Computed values

InGa3N4 (Cm) by r²SCAN → Fröhlich polaron constant α of conduction electrons 0.359, electron polaron binding energy 30 meV, conduction-band polaron mass 0.15 m_0, Fröhlich coupling constant α for holes 1.05, Eb (hole polaron) 89 meV, average ħω_LO 84 meV